{"compound": "methylated amorphous SiO2 (a model of SiOCH), with 2.8 Si-CH3 and 1.4 OH per nm²", "system": "reaction O-H* + Hf(OiPr)4 → O-Hf(OiPr)3* + iPrOH (Hf(OiPr)4 = tetraisopropoxohafnium), 1.45 nm² cell, gas at 10 Pa", "method": "transition-state theory on ωB97M-V//r2SCAN+rVV10", "remark": "not checked against measurements; one patch of a glass that a learned potential made; the slab may have a lower form", "Arrhenius activation energy for desorption of the gaseous product at 250 °C [eV]": 0.93, "log10[k_des(product) (s⁻¹)] at 250 °C": 8.7}
{"compound": "amorphous In-Ga-Zn-O (In:Ga:Zn = 5:1:6)", "system": "Zn atom (bonded to 4 O at 1.90 to 2.06 Å) (the lower in coupling of 2 such), no defects, quench #2", "method": "LAK on r2SCAN geometries", "remark": "such values missed their lab check; a learned potential made the glass", "electric quadrupole interaction constant C_Q(⁶⁷Zn) [MHz]": -14.3}
{"compound": "ferroelectric LiTaO3", "system": "hydrogen in an interstitial position", "method": "r2SCAN", "nearest-neighbor H-Ta distance (charge state -1) [Å]": 1.70}
{"compound": "free-standing rutile (P42/mnm) TiO2(101) slab with 10 cation layers", "system": "clean surface", "method": "one-shot HSE06 on r2SCAN+rVV10 orbitals and geometries", "remark": "not checked against measurements; these methods wrongly put other TiO2 phases below rutile", "energy above the bulk P42/mnm rutile phase [meV per cation]": 173.5}
{"compound": "first transition state of the Si-N bond-breaking wet-etch reaction between aqueous HCl and SiF3-N(SiH3)2 (SiN_x cluster model)", "system": "3 further explicit waters, etchant at 1 mol/L, its parts already together, associative path; at this point: Si-O forms", "method": "ωB97M-V/SMD//B3LYP-D4", "Si-N WBO (bond to leaving group)": 0.79, "intrinsic atomic orbital (IAO) charge on the Si center [e]": 2.00, "net atomic charge of the leaving N from IAO population analysis [e]": -1.35, "Wiberg bond order of the Si–O bond being formed": 0.24}
{"compound": "gas-phase dissociative ionization e⁻ + ZrCl3(OMe) → ZrCl2(OMe) + Cl⁺ + 2 e⁻", "method": "CCSD(T)//ωB97X-D3(BJ)", "remark": "not checked against measurements", "thermochemical threshold at 0 K [eV]": 17.89}
{"compound": "gas-phase RuCl2(CO)3···BH3 adduct formed prior to ligand exchange to RuHCl(CO)3 and BH2Cl", "system": "spin singlet", "method": "PBE0-D3(BJ)//ωB97X-D3(BJ)", "remark": "not checked against measurements", "enthalpy relative to the separated reactants at 298 K [kJ mol⁻¹]": -52.8}
{"compound": "TiSi", "space_group": "Pnma", "system": "(101) surface, outer planes as cut: Si/Si/TiSi/Ti at depths of 0.0/0.8/1.2/2.2 Å, axes: 6.5 × 3.6 × 5.0 Å", "method": "optB88-vdW//rev-vdW-DF2", "remark": "not checked against measurements", "surface energy per unit area (at mid-range chemical potentials) [J m⁻²]": 2.09}
{"compound": "PhEt adsorbed on Ru(0001)", "system": "PhEt: ethylbenzene", "method": "optB88-vdW//rev-vdW-DF2", "remark": "the same calculation in rev-vdW-DF2 missed its lab check", "adsorption energy E_ads (negative = bound) [eV]": -2.38, "formation energy with CH4(g) and H2(g) as reference states [eV]": 5.03}
{"compound": "the gas-phase dissociative ionization e⁻ + Rh(allyl)(CO) → Rh(CO) + allyl⁺ + 2 e⁻", "method": "ωB97M-V//ωB97X-D3(BJ)", "remark": "not checked against measurements; unsure, as CCSD(T) disagrees", "thermochemical threshold at 0 K [eV]": 10.72}
{"compound": "underdense amorphous InGaZnO4 of density 4.75 g/cm³", "system": "O atom (neighbours Zn at 1.90 Å (which has 4 O), Zn at 1.95 Å (4 O), In at 2.08 Å (5 O), Zn at 2.15 Å (3 O); 3.63 Å from the defect) at an O vacancy holding one H (charge +1; as H on metal; the missing O was bonded to 2 In and 1 Ga; nearest metals Ga at 1.9 Å, In at 2.4 Å, In at 2.9 Å, Zn at 3.3 Å and Zn at 4.0 Å)", "method": "r2SCAN", "remark": "not checked against measurements; a learned potential made the glass; without the cell's charged background, about 0.2 eV higher per unit of positive charge; with the core hole its sign may differ", "initial-state O 1s binding energy relative to the average for oxygen in the defect-free film [eV]": -0.17, "initial-state oxygen 1s core-electron binding energy minus that of the same atom without the defect [eV]": 0.76}
{"compound": "w-GaN:Y with Y at 16.7% of cation sites", "system": "(0001)-oriented film at +3% biaxial strain, single Ga40Y8N48 special quasirandom structure", "method": "r2SCAN", "remark": "not checked against measurements", "static dielectric constant perpendicular to c at fixed strain": 11.75, "static dielectric tensor component ε33 at fixed strain": 13.75}
{"compound": "H/Si(001)-(2×1), H-covered everywhere but the reaction site", "system": "reaction AsH3(g) → AsH2* + H* (dissociative adsorption) at the two atoms of one dimer (bare Ge and bare Ge), 2.36 nm² surface cell", "method": "r2SCAN+rVV10", "length of the newly formed As-Ge bond in the product [Å]": 2.44, "length of the newly formed H-Ge bond in the product [Å]": 1.54}
{"compound": "one Al atom on a freestanding ML h-BN membrane with a single N-site vacancy (V_N)", "system": "transition state for permeation through the layer", "method": "r2SCAN+rVV10", "energy required to deform the sheet [eV]": 7.73}
{"compound": "regular Zn-O bond near the a-HfO2/a-InGaZn4O7 interface", "system": "0.2 Å into the amorphous HfO2 from interface 1, total charge 0, reaction: among the atoms of Zn-O + HF, a step that breaks Zn-O, Zn-O, Hf-O, Hf-F, Hf-O, Hf-O, Hf-F, Hf-O and O-H and forms Ga-O, Hf-O, Hf-O, Hf-O, Hf-F, Hf-F and O-H", "method": "RPBE + transition-state theory with a kT/h prefactor", "remark": "one path at one site in one model; a more direct path may be much lower; not checked against measurements", "decadic logarithm of the forward rate constant in 1/s, corrected for zero-point energy, at 125 °C": -9.6, "decadic logarithm of the forward rate constant in 1/s, corrected for zero-point energy, at 400 °C": -0.2, "log10 kr (s⁻¹, ZPE-corrected, T = 125 °C)": 0.2, "log10 kr (s⁻¹, ZPE-corrected, T = 400 °C)": 5.6}
{"compound": "gaseous WOCl4(OMe2)", "system": "name: tetrachloro(dimethyl ether)oxotungsten", "method": "ωB97X-D3(BJ)", "zero-point vibrational energy (ZPVE) [eV]": 2.508}
{"compound": "gaseous Sn(OH)4", "system": "name: tetrahydroxotin", "method": "ωB97X-D3(BJ)", "distance from the tin centre to a ligand oxygen atom [Å]": 1.941, "minimum O-Sn-O angle [degrees]": 106, "largest angle subtended at Sn by two O atoms [degrees]": 116}
{"compound": "hydroxylated β-Ga2O3(010), with 5.8 terminal OH and 5.8 bridging OH per nm²", "system": "reaction O-H* + (O)2GaEt* → (O)3Ga* + C2H6 (later ligand exchange; following O-H* + GaEt3 → O-GaEt2* + C2H6 and then O-H* + O-GaEt2* → (O)2GaEt* + C2H6; the grafted Ga is bonded to two O and two OH of the surface), 1.37 nm² cell", "method": "rev-vdW-DF2//r2SCAN+rVV10", "remark": "not checked against measurements", "energy of reaction to the separated products [eV]": 0.54, "ΔE_rxn (adsorbed products, before desorption) [eV]": 0.23, "desorption energy of the volatile product [eV]": 0.31}
{"compound": "N-doped amorphous In-Ga-O (one N_O, In:Ga = 2:1)", "system": "charge -1, as a nitride ion, with N bonded to Ga at 1.95 Å, In at 2.05 Å, In at 2.19 Å", "method": "r2SCAN", "remark": "a learned potential made the glass", "harmonic wavenumber of the highest localised defect vibration (host immobilised) [cm-1]": 640, "Bader partial charge on that nitrogen [e]": -1.50}
{"compound": "rhombohedral YOF", "system": "arsenic in an interstitial position", "method": "HSE06", "remark": "a lower state may be missing; the guest may have taken a host atom's site; the host's gap may be too narrow; this method missed its lab check", "charge-state transition level (+/3+) referenced to the VBM [eV]": 3.47, "charge-state transition level (+/3+) under the CBM [eV]": 3.15, "charge-state transition level (3−/−) referenced to the VBM [eV]": 4.37, "charge-state transition level (3−/−) under the CBM [eV]": 2.26}
{"compound": "clean (110)-oriented NiAl surface", "system": "C atom (bonded to 3 H and Al; one of 2 alike) of intact adsorbed AlHMe2, surface coverage 1.08 nm⁻²", "method": "RPBE ΔSCF on r2SCAN+rVV10 geometries", "remark": "its lab check passed, but had no case like this; partly dissociated, with a bond stretched by over 18%", "Fermi-referenced C 1s XPS binding energy calibrated to a single measured peak [eV]": 283.02}
{"compound": "dissociative electron ionisation of isolated W(PH3) (products: W, PH3⁺, 2 e⁻)", "method": "B2GP-PLYP-D3(BJ)//ωB97X-D3(BJ)", "remark": "not checked against measurements; includes a large, rough spin-orbit shift; a ground state's spin is unsure; the neutral has a lower form", "thermochemical threshold at 0 K [eV]": 10.74}
{"compound": "Ni interstitial in a-SiO2", "system": "q = +1, cell-to-cell mean", "method": "PBEsol on r2SCAN geometries", "remark": "the same calculation in r2SCAN missed its lab check; a learned potential made the glass", "overall barrier to travel 10 Å from the most stable position [eV]": 0.87}
{"compound": "amorphous HfO2 layer between (110)-oriented tungsten electrodes with an additional 6.2 oxygen atoms per square nanometre", "system": "Hf atom (bonded to 6 O at 2.01 to 2.66 Å and 1 W at 2.92 Å; 2.5 Å into the amorphous HfO2 from the electrode's outer plane) in a stack", "method": "r2SCAN", "remark": "one small model of the interface; the stack has a lower, rebuilt form", "Bader partial charge q of hafnium (ground state) [e]": 2.46, "number of electrons gained by the core-ionized atom in bands within ~1 eV of EF": 0.47}